DFT results

Formula; Space group; Functional; Remark; Result
Y3SnN (yttrium tin nitride); Pm-3m; r²SCAN; -; "partial DOS of Y 4d states at E_F per eV and Y atom 0.77; partial DOS of Sn 5s states at E_F per eV and Sn atom 0.019; partial DOS of Sn 5p states at E_F per eV and Sn atom 0.15; partial DOS of N 2p states at E_F per eV and N atom 0.060"
ScIr2Ga; P4/mmm; r²SCAN; -; "L* 76; a* value 1; CIELAB b* (+ yellow, − blue) 0.00; chroma (C*_ab) 1"
NdPd2Ge2; I4/mmm; r²SCAN; -; "NN Ge–Ge separation 2.48 Å; nearest-neighbour Pd–Ge distance 2.52 Å; nearest-neighbour Nd–Ge distance 3.29 Å"
C9H8BrIOSe; P21; r2SCAN+rVV10; -; "effective hole mass parallel to b 1.6 mₑ; effective mass of holes at an angle of 11° to [10−1] 14 mₑ; effective mass of holes at an angle of 9° to [101] 27 mₑ"
SnNb3(PO4)6; R3; r2SCAN shifted to the HSE06 gap; -; "n(E ⊥ c) at 589 nm 1.67; refractive index at 589 nm for light polarized along c 1.32"
RbTi3NbO9 (rubidium titanium niobium oxide); Pmn21; r²SCAN; -; "hole effective mass along a 3.2 mₑ; effective hole mass parallel to b 45 mₑ"
La2HfO5 (lanthanum hafnium oxide); C2/c; r²SCAN; -; "magnitude of e²qQ/h at the Hf site 2239 MHz; max. NQR freq. (Hf) 465 MHz"
intermetallic TiFe4Rh; F-43m; r²SCAN; -; formation energy from the elements -0.2 eV/atom
Sc2Mg3Zr; P4/mmm; r²SCAN; metallic, and in good metals electrons carry most of the heat; "K/G 1.75; longitudinal sound velocity 5.78 km/s; v_t 3.29 km/s; v_m 3.65 km/s; Debye temperature T_D 384 K; κ_min 0.86 W/m·K"
Ba2Ta2O7; C2/m; r²SCAN; -; "average Ba Bader charge 1.66 e; average Ta Bader charge 2.81 e; average O Bader charge -1.28 e"
intermetallic Zr8Pd3Zn; P4/mmm; r²SCAN; -; "ratio of absorption cross-section to particle volume for a small sphere suspended in water at wavelengths of 400 to 700 nm 13 μm²/μm³; ratio of absorption cross-section to particle volume for a small sphere suspended in water at wavelengths of 700 to 1350 nm 4.0 μm²/μm³"
Fr2TeBr4Cl2; I4/mmm; r2SCAN+rVV10 shifted to the HSE06 gap; -; "n(E ⊥ c) at 589 nm 2.37; refractive index at 589 nm for light polarized along c 2.13"
Y4Pd12Al; Im-3m; r²SCAN; -; "spectral reflectance R(λ) at 450 nm 56 %; spectral reflectance R(λ) at 550 nm 57 %; spectral reflectance R(λ) at 633 nm 55 %; spectral reflectance R(λ) at 650 nm 54 %"
intermetallic Cu4In3Sn; Pmm2; r²SCAN; -; formation energy from the elements 0.0 eV/atom
B2 PdBe; Pm-3m; r²SCAN; -; "unscreened Drude ħω_p 7.30 eV; lowest plasmon energy 15.68 eV; negative of the ratio of the real to the imaginary part of the permittivity at 633 nm 0.73; fraction of incident sunlight absorbed by an opaque specimen 32 %; visible transmittance T_vis at a film thickness of 10 nm 40 %; average interband ε₂ between 800 and 2500 nm 18"
Ca4AlSi3 (calcium aluminum silicide); Pmm2; r²SCAN; metallic, and in good metals electrons carry most of the heat; "K/G 1.31; longitudinal sound velocity 6.76 km/s; v_t 4.16 km/s; v_m 4.59 km/s; Debye temperature T_D 468 K; κ_min 0.98 W/m·K"